Crystal & Space group & Theory & Cell volume per atom [Å3/atom] \\
\hline
AlSiS & C2/m & rVV10 & 21.9 \\